[transition-state theory on rev-vdW-DF2//r2SCAN+rVV10] bare Mo(110), reaction Si(OH)(OtBu)3 → C12H27O4Si* + H* (by O-H scission; Si(OH)(OtBu)3 = tris(tert-butoxy)(hydroxy)silane), 1.12 nm² cell, gas at 10 Pa (remark: this method missed its lab check on sticking probabilities; crowded by its periodic images; the adsorbed molecule has a nearly broken bond; with estimated vibrations): Arrhenius activation energy of the reaction from the adsorbed state (250 °C) = 0.24 eV, log10 of the rate constant of the reaction from the adsorbed state in s⁻¹ (250 °C) = 10.6
[scalar-relativistic CCSD(T)] isolated system of one neutral arsenic atom and one neutral bromine atom, lowest-energy state found, with respect to the isolated atoms (remark: not checked against measurements): interaction energy (2 Å apart) = -1.583 eV, interaction energy (2.2 Å apart) = -2.450 eV
[PBEsol on rescaled r2SCAN geometries] Ru (space group P63/mmc), free-standing 0.64 nm thick (0001) film, 3 atomic layers, with 7.9 H atoms/nm² adsorbed in an ordered layer on the top face, 300 K, current along [11-20] (remark: not checked against measurements): ballistic conductance per width = 11.8 G₀/nm, ballistic conductance per cross-sectional area = 1.43 ×10¹⁵ S/m², ratio to the bulk's ballistic conductance per area = 0.975, ratio to the bulk's conductivity (at the same constant relaxation time) = 0.755, ratio to the clean film's ballistic conductance (along the same crystal direction) = 0.865
[HSE06 hybrid DFT] Cu adatom on free-standing monolayer InSe (remark: the same atoms are lower as another defect; such sites, shapes and spins missed their lab check): Bader charge of the Cu atom (charge 0) = 0.34 e, net spin moment (charge -1) = 0.0 μB, distance from the Cu atom to its nearest neighbour, Se (charge -1) = 2.24 Å, Bader charge of the Cu atom (charge -1) = 0.26 e
[ωB97X-D3(BJ)] pre-reactive complex in the gas-phase reaction of Al(CH3)3 with Si(O)(OSiH3)3 to give Al(CH2)(CH3)2 and Si(OH)(OSiH3)3, doublet; second reactant: a molecular model of a non-bridging oxygen, which is an Si-O radical; surface modeled: silica: entropy at 298 K and 1 bar relative to the separated reactants = -188.7 J/(mol K), Al-O distance (additional bond between the two reactants) = 1.73 Å, Al-O Mayer bond order (additional bond between the two reactants) = 0.98, total Hirshfeld charge on the first reactant's atoms = 0.34 e, net spin population on the first reactant's atoms = 0.98
[r2SCAN+rVV10] adsorbed COS on unpassivated Si(100) with a p(2×2) buckled-dimer reconstruction, undissociated, 0.85 molecules/nm² (remark: partly dissociated, with a bond stretched by over 18%): deformation energy of the surface = 0.35 eV, deformation energy of the adsorbate = 2.81 eV, interaction energy of the deformed adsorbate and surface = -5.03 eV, nonlocal dispersion term of the adsorption energy = -0.17 eV, zero-point energy change on adsorption = 0.01 eV, highest harmonic wavenumber of the adsorbate = 1777 cm-1
[r2SCAN+rVV10//rev-vdW-DF2] the reaction COOH* → CO2* + H* on Co/Si-terminated CoSi(100) (remark: the same calculation in rev-vdW-DF2 missed its lab check; the slab's lower magnetic state isn't used): activation barrier from the adsorbed reactant = 1.28 eV
[PBEsol with a finer k-mesh on r2SCAN+rVV10 geometries] (0001)-oriented wurtzite GaN between short-circuited nitrogen-terminated HfN(111) electrodes, monodomain ferroelectric 8 cation layers thick, rocksalt-structured HfN strained to be commensurate with it, sharp interfaces (remark: the same calculation in r2SCAN+rVV10 missed its lab check; an electrode reconstructed; sensitive to the k-mesh; a band edge is near the Fermi level in r2SCAN+rVV10, so carriers may spill into the film; includes any change in the interface's bonding): change in the electron barrier on polarization switching (pointing away from the electrode minus toward it) = -0.41 eV